Within r2SCAN on r2SCAN+rVV10 geometries, one Cl2 molecule in amorphous SiO2 of low density (at one cell's bottleneck, in a ring of 8 Si and 8 O atoms, centred 2.86 Å from the nearest atom of the undisturbed glass, closest contact Cl to O 2.93 Å) (remark: not checked against measurements; the glass is a bond-switching model) is found to have a permeation barrier (highest point on the lowest-barrier path through the glass, relative to the free gas) of 0.18 eV and an overall diffusion barrier along the optimal minimum-energy path (MEP) through the glass, referenced to the lowest-energy site of 0.38 eV.
Within r2SCAN+rVV10, one NH3 molecule in hydrogenated amorphous silicon carbide (SiC:H) with 42% H (modelled as Si40C44H60) (at one cell's bottleneck, centred 1.47 Å from the nearest atom of the undisturbed glass, closest contact H to H 1.58 Å) (remark: not checked against measurements; the glass is a bond-switching model; a lower path may be missing) is found to have a permeation barrier (highest point on the lowest-barrier path through the glass, relative to the free gas) of 1.81 eV, an overall diffusion barrier along the optimal minimum-energy path (MEP) through the glass, referenced to the lowest-energy site of 1.85 eV and a ZPE correction to the permeation barrier of 0.12 eV.